Simulation summary

Calculations on a neutral S-on-Te antisite defect (next to 1 Cd and 3 Zn) in CdZn3STe3 (No. 25) (calculated in a cell of 32 atoms) with HSE yield a calculated largest eigenvalue gap in the neighborhood of the Fermi level of 1.447 eV and a calculated gap between the highest occupied and lowest unoccupied levels of 1.447 eV. Calculations on a (100) film of NbFe4B2 (about 8 Å thick (on the ordered crystal's own axes)) with GGA-PBEsol yield a density of states N(E) averaged over approximately E_F ± 0.2 eV of 0.900 states/eV per atom, a spin polarization near E_F of 2.65 % and a maximum atom-resolved spin moment of 2.252 μB. Calculations on La3Zn2Ga (No. 65) with r²SCAN yield a cell parameter a of 5.309 Å, a lattice parameter b of 15.98 Å, a cell parameter along the c axis of 3.770 Å, a volumetric mass density of 6.409 g/cm3, a mean NN distance of 3.236 Å and a shortest interatomic contact of 3.230 Å. With GGA-PBEsol, we obtain for La2Rh2Bi(1 0 0) (No. 127) (3.8 Å slab) a mean NN distance of 2.651 Å, a vertical distance between the film's topmost and bottommost nuclei of 2.583 Å and a shortest interatomic contact of 2.633 Å. With SevenNet-l3i5 (machine-learned potential), we obtain for Ta2NbMo5(1 0 0) (No. 139) (4.5 Å slab) a surface formation energy of 2.20 J/m². Calculations on an atomically thin sheet of Sb2SeTe2 (No. 12) (1 ML) with SCAN+rVV10 yield a valence band maximum below the vacuum level of 5.18 eV. With r²SCAN, we obtain for TaCu2 (No. 191) a cell parameter a of 4.238 Å and a cell parameter along the c axis of 2.596 Å. With HSE, we obtain for MgPd5Zn2(1 0 0) (No. 139) (4.1 Å slab) a work function φ of 4.39 eV. With r²SCAN, we obtain for Cd2ZnS3 (No. 8) a volume of 23.3 Å3/atom. Calculations on a neutral In-on-Cu antisite (site 3 of 3) in MgCu9In2 (C2/m) (36-atom cell, from the pure elements) with HSE (remark: doubtful: it includes the strain energy of another functional's geometry) yield a defect formation enthalpy ΔH_f of 0.44 eV. Calculations on a neutral interstitial Li atom in GeS2O8 (No. 12) (33-atom supercell, referenced to the pure elements) with HSE06+D3(BJ) (remark: doubtful: it includes the strain energy of another functional's geometry) yield a defect formation enthalpy ΔH_f of -2.51 eV. Calculations on a neutral Ca vacancy defect in Ca2Zn4Ga3Si (No. 115) (calculated in a cell of 30 atoms) with BEEF-vdW (remark: doubtful) yield a density of states N(E) averaged over approximately E_F ± 0.4 eV of 0.349 states/eV per atom. With DFT-LDA, we obtain for a neutral Ag vacancy defect (site 2 of 2) in Ag4GeSb3Te8 (No. 166) (32-atom supercell, referenced to the pure elements) a defect formation enthalpy ΔH_f of 0.05 eV. With GGA-PBEsol, we obtain for a neutral Ca vacancy defect (9-fold site) in Ca8Bi5S (No. 82) (28-atom supercell, referenced to the pure elements) (remark: doubtful: a reported test of magnetic order or of stability may not show what is said of it) a defect formation enthalpy ΔH_f of 2.42 eV. With HSE, we obtain for a neutral Hf-on-Rh antisite defect in HfRh4Zn2Ga (No. 123) (32-atom supercell, referenced to the pure elements) (remark: doubtful: it includes the strain energy of another functional's geometry) a defect formation enthalpy ΔH_f of 2.84 eV. Calculations on Pd6CuAl2 (No. 69) with r²SCAN yield a volume of 14.1 Å3/atom.